Simulation summary

With ωB97M-V//r2SCAN+rVV10, we obtain for the reaction Hf(OCH3)2* + CH3OH(g) → Hf(OCH3)3* + H* (on O) at a top Hf atom (originally bonded to 5 O) on bare amorphous HfO2 (1.19 nm² cell) (remark: not checked against measurements; a state may be metastable; one patch of a glass that a learned potential made) a ligand-uptake reaction energy of -1.01 eV.
Calculations on the reaction Al(CH3)* + F* + CH4(g) → Al(CH3)2* + HF(g) at a top Al atom (originally bonded to 5 F) on α-AlF3(01-12) at its fivefold site (1.92 nm² cell) with ωB97M-V//r2SCAN+rVV10 (remark: not checked against measurements; a state may be metastable) yield a ligand-uptake reaction energy of 3.15 eV.
With HSE06-D3(BJ)//r2SCAN+rVV10, we obtain for the reaction Al* + F* + HCOOH(g) → Al(HCOO)* + HF(g) at a top Al atom (originally bonded to 3 F and 3 O) on fluorinated alpha-Al$_{2}$O$_{3}$(0001), 10.2 F/nm² (rebuilt surface geometry, in-plane cell area 1.37 nm²) (remark: not checked against measurements; the starting site has a lower form; the surface has many rebuilt forms, and lower ones may exist) a ligand-uptake reaction energy of -0.88 eV.
Calculations on the reaction ZrCl3* + F* + HCl(g) → ZrCl4* + HF(g) at a top Zr atom (originally bonded to 6 F) on ZrF$_{4}$ (amorphous) (1.39 nm² surface cell) with ωB97M-V//r2SCAN+rVV10 (remark: not checked against measurements; a state may be metastable; one site of one small amorphous model) yield a ligand-uptake reaction energy of 0.69 eV.
Calculations on the reaction Zr(acac)* + F* + Hacac(g) → Zr(acac)2* + HF(g) at a top Zr atom (originally bonded to 6 F) on β-ZrF$_{4}$ (100) surface (1.54 nm² surface cell) with rev-vdW-DF2//r2SCAN+rVV10 (remark: not checked against measurements; crowded by its periodic images) yield a ligand-uptake reaction energy of -0.13 eV.
With r2SCAN+rVV10, we obtain for the reaction Hf(SCH3)* + F* + CH3SH(g) → Hf(SCH3)2* + HF(g) at a top Hf atom (originally bonded to 6 F) on (100) surface of HfF$_{4}$ (1.52 nm² surface cell) (remark: not checked against measurements; a state may be metastable) a ligand-uptake reaction energy of 0.80 eV.